DFT results

Within r²SCAN+rVV10, from the Fermi surface, Th2Pd2S (space group I4/mmm) is found to have a direction-averaged plasma frequency of 3.54 eV.

WPt (space group Pmma) was studied in r²SCAN, from the Fermi surface, where its direction-averaged plasma frequency equals 5.14 eV.

Y7Pt3 (space group P6_3mc) was studied in r²SCAN, from the Fermi surface, where its direction-averaged plasma frequency equals 1.26 eV.

Within r²SCAN, from the Fermi surface, InTi4N3 (space group P-6m2) is found to have a direction-averaged plasma frequency of 1.58 eV.